With ωB97X-D3(BJ), we obtain for Sn(CH3)4 + HI → Sn(CH3)3I + CH4 (gas-phase protonolysis) a r(Sn–I) for the bond formed in the first product of 2.66 Å, a MBO(Sn–I) for the new bond in the first product of 0.96, a q_Hirshfeld(Sn) in product 1 of 0.48 e, an interatomic distance R(H-C) of the newly created bond in the second product of 1.10 Å and a Mayer bond order between the newly bonded H and C atoms in the second product of 1.00.